Mg2CdIn2SiO8 (Cm) (-0.8% biaxial strain in the (001) plane) was studied in r2SCAN meta-GGA, where its lattice parameter a equals 17.20 Å, its b-axis lattice constant equals 3.263 Å, its c-axis length equals 5.972 Å, its calculated density equals 5.457 g/cc, its average distance from each atom to its closest neighbor equals 1.923 Å and its smallest first-neighbour distance of silicon equals 1.658 Å.